DFT-r2SCAN predicts that an O atom (bonded to 2 In and 2 Zn; 3.31 Å from the defect) at interstitial H (charge -1; as H on metal; nearest metals Ga at 1.6 Å, In at 2.1 Å, Zn at 2.6 Å, Zn at 3.2 Å and Zn at 3.3 Å) in melt-quenched amorphous InGaZnO₄ (quench rate 3 K/ps) (remark: such values missed their lab check; a learned potential made the glass; usually not the lowest form at this charge; includes a lasting rearrangement of the glass) has a ¹⁷O quadrupolar coupling constant C_Q of 3.11 MHz and a quadrupolar asymmetry parameter ηQ of 0.67.